Gd-doped wurtzite AlN with Gd on 33.3% of cation sites (film orientation (0001), +2% biaxial strain, single quasi-random Al32Gd16N48 supercell, mono-domain) was studied in r²SCAN (remark: not checked against measurements), where its elastic constant C11 equals 230 GPa, its elastic constant C12 equals 111 GPa, its elastic constant C13 equals 109 GPa, its elastic constant C33 equals 219 GPa and its elastic constant C44 equals 80 GPa.
gaseous ZnMe(NiPr2) (name: (diisopropylamido)(methyl)zinc) was studied in binary-encounter-Bethe (BEB) theory on Hartree-Fock orbitals with an ωB97M-V threshold (remark: not checked against measurements), where its electron-impact ionization rate coefficient (Maxwellian electrons, kT = 2 eV) equals 8.2e-16 m³/s, its electron-impact ionization rate coefficient (Maxwellian electrons, kT = 3 eV) equals 5.2e-15 m³/s, its electron-impact ionization rate coefficient (Maxwellian electrons, kT = 5 eV) equals 3.1e-14 m³/s and its electron-impact ionization rate coefficient (Maxwellian electrons, kT = 10 eV) equals 1.6e-13 m³/s.
Mg on Hf's site next to a vacancy of O in monoclinic HfO2 [P21/c] (charge +1, spin 1/2, on the O site with 3 Hf at a mean 2.08 Å, about C1 symmetry, nucleus: Hf with 7 O at 2.04 to 2.28 Å, 2.28 Å from the atom with the most spin) was studied in DD-PBE0 on HSE06 geometries (remark: this charge is never the stable one; the isotropic part lacks core polarization), where its isotropic ¹⁷⁷Hf hyperfine coupling a equals -15.5 MHz and its axial ¹⁷⁷Hf hyperfine coupling b (A∥ = a + 2b) equals -0.24 MHz.
the gas-phase ion-pair formation e⁻ + PMe2(SMe) → PMe2⁺ + SMe⁻ + e⁻ was studied in r²SCAN-D4//ωB97X-D3(BJ) (remark: not checked against measurements), where its thermochemical threshold energy at 0 K equals 9.05 eV.
Within LDA, SrTiO3 perovskite with 2 H_i and 1 V_Sr per 4 f.u. (zero-stress geometry with Cm symmetry, lowest-energy atomic arrangement found, axes chosen so that apc ≤ bpc ≤ cpc) (remark: not checked against measurements) is found to have a lattice constant a of 3.822 Å, a lattice constant b of 3.835 Å, a lattice constant c of 3.909 Å, a volume per formula unit of 57.30 Å³ and a mean bond angle at the anions that join octahedra of 161.8 degrees.
Within r²SCAN-D4//ωB97X-D3(BJ), the Os(OH)2⁺ + OH + 2e⁻ channel in electron ionization of gas-phase Os(OH)3 (remark: not checked against measurements; includes a large, rough spin-orbit shift; a ground state's spin is unsure) is found to have a thermochemical threshold energy at 0 K of 11.62 eV.
Within ωB97M-V without VV10//ωB97X-D3(BJ), gaseous AlCl2(dmae) (name: dichloro(2-dimethylaminoethoxo)aluminium) (remark: not checked against measurements) is found to have a mean static electronic polarizability of 15.8 Å³.
Within ωB97M-V/SMD//B3LYP-D4, the second transition state in the aqueous cleavage of the Si-F bond of Si(OSiH3)2(OH)-F (a cluster model of fluorinated SiO2) by OH⁻ (3 further explicit waters, etchant at 1 mol/L, associative path; at this point: Si-F breaks) is found to have a Si-F Wiberg bond order (bond to the leaving group) of 0.22, an intrinsic atomic orbital charge on the central Si of 1.90 e and an intrinsic atomic orbital charge on the leaving F of -0.65 e.
the elementary step *BO → *B + *O on the Al-terminated (110) surface of Al3Ti was studied in harmonic transition-state theory on rev-vdW-DF2 (remark: this method missed its lab check on barriers), where its log10 of the forward rate constant in s⁻¹ (200 °C) equals -0.2, its log10 of the forward rate constant in s⁻¹ (300 °C) equals 2.0 and its log10 of the forward rate constant in s⁻¹ (400 °C) equals 3.6.
Within r²SCAN+rVV10, a C atom (in C6H16HfN2; bonded to 3 H and N; C-N 1.44 Å) of reacted Hf(NEtMe)4 (split into C6H16HfN2 (on O and Si) and 2 × C3H8N (on Si)) on dehydrated a-SiO2 (strained, exposed Si sites, 1.4 free OH nm⁻²) (adsorbate coverage of 0.69 per nm²) (remark: one small patch, and a learned potential made the glass; the surface is metastable, as it has a lower form; other products may be lower) is found to have a shortest bond length C-H of 1.09 Å, a longest bond length C-H of 1.10 Å and a height above the adsorbate-free surface's top heavy atom of 3.3 Å.
Within r²SCAN + Boltzmann transport, NiAs-type CuSn (remark: this method missed its lab check) is found to have a phonon-limited resistivity at 673 K (along a) of 12.5 μΩ cm, a phonon-limited resistivity at 673 K (along c) of 16.6 μΩ cm and a phonon-limited resistivity at 673 K (averaged over directions) of 13.6 μΩ cm.
Within ωB97M-V/SMD//B3LYP-D4, the fourth transition state in the aqueous cleavage of the Si-N bond of Si(NH2)2F-NHSiH3 (a cluster model of silicon nitride) by acetic acid (3 further explicit waters, etchant at 1 mol/L, associative path; at this point: Si-O forms) is found to have a Si-N Wiberg bond order (bond to the leaving group) of 0.69, an intrinsic atomic orbital charge on the central Si of 1.81 e, an intrinsic atomic orbital charge on the leaving N of -1.21 e and a Si-O Wiberg bond order (forming bond) of 0.22.
3-atom Sb cluster on the unpassivated (001) surface of β-Mo2N-type tetragonal W2N (adsorbed without reacting with the surface) was studied in RPBE (remark: the same calculation in r2SCAN+rVV10 missed its lab check; the surface is metastable, as it has a lower form), where its energy of the heaped or upright form less the flat-lying form equals 2.67 eV.
CH3CHCHC(CH3)O* on Al-terminated θ-CuAl2(001) was studied in optB88-vdW//rev-vdW-DF2 (remark: the same calculation in rev-vdW-DF2 missed its lab check), where its adsorption energy (negative if bound) equals -2.46 eV and its formation energy (against CH4(g), H2O(g) and H2(g)) equals 2.85 eV.
the gas-phase dissociative electron attachment e⁻ + SbH(NHMe)2 → Sb(NHMe)2 + H⁻ was studied in PBE0-D3(BJ)//ωB97X-D3(BJ) (remark: not checked against measurements), where its thermochemical threshold energy at 0 K equals 2.06 eV.
Within HSE06 on r²SCAN geometries, an O atom (bonded to 1 Ga and 3 Zn at 1.81 to 2.09 Å) in amorphous phase of InGaZnO4 (3 K/ps quench) (defect-free quenched configuration #2) (remark: such values missed their lab check; a learned potential made the glass; the sign means little, as η is near 1) is found to have a quadrupole coupling C_Q of ¹⁷O of -3.36 MHz.